HSEsol predicts that Mg2CdZnTe4 (space group Cm) has a theoretical electronic band gap of 2.23 eV.

r²SCAN+SOC predicts that the (101) surface of Sc5Au4In (space group P4/mmm) (9.9 Å film) has a theoretical electronic band gap of 0.00 eV.

HSEsol gives the (100) surface of CoNi4Al5 (space group C2/m) (11.7 Å film) a theoretical electronic band gap of 0.00 eV.

LDA gives TiSnSe2Te2 (space group P2/m) a theoretical electronic band gap of 0.00 eV.

r2SCAN predicts that a (100)-oriented BaGa2Ge2 surface (space group Cmcm) (film 8.8 angstroms in thickness) has a theoretical electronic band gap of 0.00 eV.

r2SCAN gives a (010)-oriented Al2NP surface (space group Cm) (film 8.7 angstroms in thickness) a theoretical electronic band gap of 1.62 eV.

HSE06 predicts that Mn4PAs3 (space group Pm) has a theoretical electronic band gap of 0.00 eV.

rev-vdW-DF2 gives a (110)-oriented La5As4Bi surface (space group I4/mmm) (film 6.2 angstroms in thickness) a theoretical electronic band gap of 0.00 eV.

HSE03 gives a (001)-oriented W4AlSe8 surface (space group F-43m) (film 5.1 angstroms in thickness) a theoretical electronic band gap of 0.00 eV.

PBEsol gives a (110)-oriented film of Zr2NbAg (t ≈ 7 Å, outermost Ag atoms replaced with Au) a theoretical electronic band gap of 0.00 eV.

HSE06 gives the (11-20) surface of CsAcTe2 (space group R-3m) (4.8 Å film) a theoretical electronic band gap of 3.05 eV.

PBEsol gives Ba2Li2HfS5 (space group C2/m) a theoretical electronic band gap of 0.94 eV.